1. bare Si(100)-p(2×2), buckled-dimer reconstruction, reaction CoCp2 → Co(C5H5)* + C5H5* (dissociative adsorption), 1.18 nm² cell: r²SCAN+rVV10 (remark: not checked against measurements) adsorption energy prior to reaction, negative for binding -2.32 eV, reaction energy at the most stable site found, from separated reactants to product -3.02 eV
2. amorphous Al2O3 with a surface OH concentration of 7.2 per nm², reaction O-H* + Si2Cl6 → O-Si(SiCl3)Cl2* + HCl (first ligand exchange; SiCl3 = trichlorosilyl), 1.11 nm² cell: rev-vdW-DF2//r²SCAN+rVV10 (remark: not checked against measurements; one patch of a glass that a learned potential made; other bonds change too) adsorption energy prior to reaction, negative for binding -1.09 eV, reaction energy ΔE, separated reactants → separated products -1.10 eV, pre-desorption reaction energy, from separated reactants to adsorbed products -1.49 eV, energy of desorption of the gaseous product 0.40 eV
3. hydroxylated monoclinic HfO2(-111), with 2.3 terminal OH and 2.3 bridging OH per nm², reaction O-H* + Sb(OEt)3 → O-Sb(OEt)2* + EtOH (first ligand exchange), 1.31 nm² cell: RPBE//r²SCAN+rVV10 (remark: not checked against measurements; other bonds change too) adsorption energy prior to reaction, negative for binding -0.21 eV, reaction energy ΔE, separated reactants → separated products -0.07 eV, pre-desorption reaction energy, from separated reactants to adsorbed products -0.12 eV, energy of desorption of the gaseous product 0.05 eV
4. hydroxylated α-cristobalite SiO2(101) with 4.9 single silanols per nm², reaction O-Cu(acac)* + HCOOH → O-Cu(O2CH)* + Hacac (co-reactant's ligand exchange; following O-H* + Cu(acac)2 → O-Cu(acac)* + Hacac; the grafted Cu is bonded to one O of the surface), 1.63 nm² cell: RPBE//r²SCAN+rVV10 (remark: not checked against measurements) adsorption energy prior to reaction, negative for binding -0.22 eV, reaction energy ΔE, separated reactants → separated products 0.69 eV, overall reaction energy at the best site found, separated reactants to separated products 0.29 eV, pre-desorption reaction energy, from separated reactants to adsorbed products 0.93 eV, energy of desorption of the gaseous product -0.24 eV
5. otherwise unpassivated GaN(10-10) surface, reaction H2O(g) + Cl* → OH* + HCl(g) (exchange with a surface group; the molecule's H atom bonds to the surface group's Cl atom, and the rest of the molecule stays on the surface) at a surface Ga atom, a neighbouring N bears H, 1.32 nm² cell: RPBE//r²SCAN+rVV10 (remark: not checked against measurements) adsorption energy prior to reaction, negative for binding -1.07 eV, reaction energy ΔE, separated reactants → separated products 0.98 eV
6. α-AlF3 (01-12) surface with one additional AlF3 unit on it, ligand transfer F* + GeCl4 → Cl* + GeFCl3, which hands Cl to the added Al atom (originally bonded to 5 F), 1.92 nm² cell: HSE06-D3(BJ)//r²SCAN+rVV10 (remark: not checked against measurements) pre-reaction adsorption energy, negative for a bound state -0.66 eV, energy of the adsorbed product state with respect to the separated reactants 0.25 eV, energy of the separated products relative to the separated reactants, in the most stable surface configuration found 0.40 eV
7. bare Ge(100)-p(2×2), buckled-dimer reconstruction, reaction BCl3 → BCl2* + Cl* (dissociative adsorption), 1.28 nm² cell: RPBE//r²SCAN+rVV10 (remark: not checked against measurements) adsorption energy prior to reaction, negative for binding -0.03 eV, E_rxn (product vs. separated reactants) -0.45 eV, reaction energy at the most stable site found, from separated reactants to product -0.60 eV